First-principles data

pristine (100) surface of TiN, reaction [C4H6O2]H* + RuO4 → [C4H6O2]ORuO2(OH)* at a full inhibitor layer of butanoic acid (bound by nPrCOOH → C4H7O2* + ½ H2; 5.6 per nm²), surface cell area 1.78 nm²
functional: optB88-vdW//r2SCAN+rVV10
remark: not checked against measurements; an unconfirmed saddle
E_TS − E(separated reactants): 0.27 eV

AlN(0001) surface terminated by NH2 on three quarters of the top Al and by NH3 on the remaining quarter, reaction N-H* + Si(nPr)(OMe)3 → N-Si(nPr)(OMe)2* + MeOH (Si(nPr)(OMe)3 = trimethoxy(propyl)silane), 1.00 nm² supercell, gas pressure 10 Pa
functional: transition-state theory on HSE06-D3(BJ)//r2SCAN+rVV10
remark: r2SCAN+rVV10 missed its lab check on sticking probabilities; a higher saddle may lie on the way; an unconfirmed saddle; from a constrained structure, not a true saddle; the polar slab has an unscreened field
Arrhenius activation energy E_a with the adsorbed state as initial state, T = 250 °C: 2.07 eV
log10 of the first-order rate constant for reaction of the adsorbed species, in s⁻¹, at 250 °C: -11.0
log10(k_rev/s⁻¹) at 250 °C: 1.1
log10 of the reactive sticking coefficient at 250 °C: -22.5